With DFT (r2SCAN), we obtain for MoWIr2Co4 (Amm2) (1 + 1 superlattice) a magnetic moment per atom of 0.5 Bohr magnetons per atom.

With SCAN, we obtain for trigonal Cs₂MoI₆ (P3̄m1) a magnetic moment per atom of 0.2 Bohr magnetons per atom.

With r2SCAN+rVV10, we obtain for WPt2Co (Ama2) a magnetic moment per atom of 0.4 Bohr magnetons per atom.

Calculations on tetragonal LaSmMn₂Ga₂ (P4mm) (superlattice with 1/1 periodicity) with MVS yield a magnetic moment per atom of 2.3 Bohr magnetons per atom.

Calculations on orthorhombic CoNiCuSn (Amm2) (superlattice with 1/1 periodicity) with DFT (r2SCAN) yield a magnetic moment per atom of 0.4 Bohr magnetons per atom.

Calculations on hexagonal FeCoPt₂Ni₂ (P6̄m2) (superlattice with 1/1 periodicity) with v2-sregTM yield a magnetic moment per atom of 1.2 Bohr magnetons per atom.

Calculations on orthorhombic MnCoSi (Pnma) with DFT (PBEsol) yield a magnetic moment per atom of 1.1 Bohr magnetons per atom.

Calculations on tetragonal TaNbRu₂Co₂Al₂ (P4̄m2) (superlattice with 1/1 periodicity) with DFT (PBEsol) yield a magnetic moment per atom of 0.2 Bohr magnetons per atom.

Calculations on CuAgAlFeS4 (P2) (2 + 2 superlattice) with DFT (LDA) (remark: not the ground state) yield a magnetic moment per atom of 0.5 Bohr magnetons per atom.

Calculations on tetragonal MoWFe₂Pt₄ (P4/mmm) (superlattice with 1/1 periodicity) with DFT (r2SCAN) yield a magnetic moment per atom of 0.9 Bohr magnetons per atom.

Calculations on Mo2Fe3Co2Ni3 (Pm) (1 + 1 superlattice) with DFT (r2SCAN) (remark: doubtful) yield a magnetic moment per atom of 1.1 Bohr magnetons per atom.

Calculations on tetragonal CoNi (P4/nmm) (superlattice with 2/2 periodicity) with DFT (PBEsol) yield a magnetic moment per atom of 1.1 Bohr magnetons per atom. Experimentally, CoNi (Fm-3m) has a saturation moment per atom of 1.2 μB (extrapolated to 0 K and infinite field, magnetic induction).

Calculations on trigonal NaCuMnTe₂ (P3m1) with PBEsol+U+SOC yield a magnetic moment per atom of 1.0 Bohr magnetons per atom.

With DFT (PBEsol), we obtain for cubic Hf₂FeIr (Fm3̄m) a magnetic moment per atom of 0.2 Bohr magnetons per atom.

Calculations on tetragonal Mn₂Fe₄SiGe (P4/mmm) (superlattice with 1/1 periodicity) with DFT (PBEsol) yield a magnetic moment per atom of 1.4 Bohr magnetons per atom.

With HSE12s, we obtain for Ta2WFe (P4/mmm) a magnetic moment per atom of 0.4 Bohr magnetons per atom.